First-principles data

We ran vdW-DF-cx on Tl3AlAu4Ti4 (space group #215) (remark: doubtful: it includes the strain energy of another functional's geometry) and found that its energy relative to the composition-weighted average of TiAuAl and TiAuTl in their F-43m forms is -9.175 meV atom⁻¹.